Computed values

PBE+D4 gives the (110) facet of rock-salt HLi (slab thickness = 7.0 Å) an electron affinity of 1.10 eV.

PBE predicts that the (100) surface of RuCuAl4 in I422 (6.0 Å film) has a work function of 4.27 eV.

PET-OMat-S (machine-learned potential) gives Bi on the Te site (site 3 of 3) in ordered RbTe$_{0.5}$S$_{0.5}$ in P3 (1 in every 9 substituted) a substitution energy of 1.73 eV.

PBE predicts that the (010) facet of NbO$_5$Ta in P2$_1$/m (slab thickness = 7.7 Å) (remark: doubtful: it includes the strain energy of another functional's geometry) has a surface energy of 0.57 J/m2.